[PBEsol] Ra2Sn (Fm-3m), (111) surface, 19.6 Å film: electronic density of states near the Fermi level (within about 0.2 eV) = 0.446 states/eV per atom
[HSE06] PdCaGe (P2₁/c), (010) facet, 11.4-Å-thick slab: electronic density of states near the Fermi level (within about 0.2 eV) = 0.368 states/eV per atom
[PBEsol] D011 Al₃Ni, (001) facet, 7.2-Å-thick slab: electronic density of states near the Fermi level (within about 0.2 eV) = 0.355 states/eV per atom
[PBEsol] ordered Sc₂In₀.₅Ga₀.₅N (P6̄m2): electronic density of states near the Fermi level (within about 0.2 eV) = 0.524 states/eV per atom, G_Hill = 76.50 GPa, polycrystalline Young's modulus (Hill) = 187.1 GPa, elastic modulus C11 = 223.4 GPa, elastic modulus C12 = 64.51 GPa, elastic modulus C13 = 54.36 GPa
[r2SCAN] Ti₂HfSi₂ (P4/mbm), (101) facet, 7.5-Å-thick slab: electronic density of states near the Fermi level (within about 0.2 eV) = 0.850 states/eV per atom
[PBEsol] PtSbSe (Pmn21): electronic density of states near the Fermi level (within about 0.2 eV) = 0.500 states/eV per atom, G_Hill = 32.10 GPa, polycrystalline Young's modulus (Hill) = 88.00 GPa, Hill-averaged Poisson ratio = 0.370, polycrystalline longitudinal sound velocity = 3.967 km s⁻¹, vt (polycrystal) = 1.799 km s⁻¹
[optB86b-vdW] L10 FeNi, (110) facet, 8.7-Å-thick slab: electronic density of states near the Fermi level (within about 0.2 eV) = 0.892 states/eV per atom, spin polarization P close to the Fermi level = -60.99 %, highest spin moment of any atom = 2.899 Bohr magnetons
[r2SCAN] AuMn₂C (R3̄m), (112̄0) facet, 8.6-Å-thick slab: electronic density of states near the Fermi level (within about 0.2 eV) = 0.476 states/eV per atom, spin polarization P close to the Fermi level = -19.11 %, highest spin moment of any atom = 3.403 Bohr magnetons
[r2SCAN] In₃ZrHf₃ (P6₃/m), (0001) facet, 5.0-Å-thick slab: electronic density of states near the Fermi level (within about 0.2 eV) = 0.953 states/eV per atom
[LDA] ordered Mg₂.₅Zn₀.₅Ga₂ (P4/mmm): electronic density of states near the Fermi level (within about 0.2 eV) = 0.354 states/eV per atom
[r2SCAN+SOC] LaScZn2 (P4/mmm), (110) surface, 7.3 Å film: electronic density of states near the Fermi level (within about 0.2 eV) = 0.914 states/eV per atom
[optPBE-vdW] HfSb₂ (I4/mcm), (101) facet, 4.5-Å-thick slab: electronic density of states near the Fermi level (within about 0.2 eV) = 0.746 states/eV per atom
[r2SCAN] AlZn₂Y₄Mg (R3̄m), (101̄0) facet, 7.3-Å-thick slab: electronic density of states near the Fermi level (within about 0.2 eV) = 0.995 states/eV per atom
[WC] Ta₃Ge₂ (P4/mbm), (100) facet, 13.6-Å-thick slab: electronic density of states near the Fermi level (within about 0.2 eV) = 0.511 states/eV per atom
[mBEEF] InY₂N (Cmcm), (110) facet, 10.3-Å-thick slab: electronic density of states near the Fermi level (within about 0.2 eV) = 0.644 states/eV per atom
[HSE06] CoIr₂Ti₄ (R3̄m), (0001) facet, 13.8-Å-thick slab: electronic density of states near the Fermi level (within about 0.2 eV) = 0.399 states/eV per atom, spin polarization P close to the Fermi level = 36.89 %, highest spin moment of any atom = 1.846 Bohr magnetons
[PBEsol] Ga₃Rh₂RuSc₃ (P6̄2m): electronic density of states near the Fermi level (within about 0.2 eV) = 0.743 states/eV per atom
[r2SCAN] Al₅PdRh₄ (P4/mmm), (110) facet, 6.3-Å-thick slab: electronic density of states near the Fermi level (within about 0.2 eV) = 0.518 states/eV per atom
[optB88-vdW] RuZr₅ (C2/m), (100) facet, 20.5-Å-thick slab: electronic density of states near the Fermi level (within about 0.2 eV) = 1.221 states/eV per atom
[r2SCAN] Hf5C4N (C2/m), (100) surface, 14.1 Å film: electronic density of states near the Fermi level (within about 0.2 eV) = 0.307 states/eV per atom
[HSE06] Sn₂Au₄La₃ (C2/m): electronic density of states near the Fermi level (within about 0.2 eV) = 0.251 states/eV per atom
[HISS] Ca4Au5In (P4/mmm), (110) surface, 10.1 Å film (remark: doubtful): electronic density of states near the Fermi level (within about 0.2 eV) = 0.535 states/eV per atom
[r2SCAN] In₄La₃Mg₂ (C2/m): electronic density of states near the Fermi level (within about 0.2 eV) = 0.561 states/eV per atom
[PBEsol] Co₂RhSc₃ (P4/mmm), (101) facet, 5.9-Å-thick slab (remark: doubtful): electronic density of states near the Fermi level (within about 0.2 eV) = 0.746 states/eV per atom, spin polarization P close to the Fermi level = -2.41 %
[PBEsol] B19 RhMo (Pmma), (100) facet, 8.8-Å-thick slab: electronic density of states near the Fermi level (within about 0.2 eV) = 0.885 states/eV per atom
[PBEsol+SOC] Pd₃Rh₂, (0001) thin film, thickness ≈ 11 Å, indexed as {111} in the underlying cubic cell: electronic density of states near the Fermi level (within about 0.2 eV) = 2.250 states/eV per atom
[HSE06] hR24-WB3 (R-3m): electronic density of states near the Fermi level (within about 0.2 eV) = 0.073 states/eV per atom
[r2SCAN] GaAlAs2 (Imm2): electronic density of states near the Fermi level (within about 0.2 eV) = 0.346 states/eV per atom
[PBEsol] Ni₂PdFe₂Mn, (110) thin film, slab thickness of about 7 Å, indexed in the ordered cell, Mn atoms nearest the surface replaced with V (remark: doubtful): electronic density of states near the Fermi level (within about 0.2 eV) = 0.979 states/eV per atom, spin polarization P close to the Fermi level = -54.52 %, highest spin moment of any atom = 3.011 Bohr magnetons
[r2SCAN+D3(BJ)] 2H-TaS2 (P63/mmc), sheet, 2 layers (remark: doubtful: the average over energy may be far from the value at the Fermi level itself, and can even change the other way): electronic density of states near the Fermi level (within about 0.2 eV) = 0.758 states/eV per atom
[LDA] Sc₂Y₂Ge₂N (I4/mmm), (100) facet, 8.5-Å-thick slab: electronic density of states near the Fermi level (within about 0.2 eV) = 0.653 states/eV per atom
[r2SCAN] Sn₃FeCa (I4mm), (100) facet, 9.4-Å-thick slab: electronic density of states near the Fermi level (within about 0.2 eV) = 0.605 states/eV per atom, spin polarization P close to the Fermi level = -26.32 %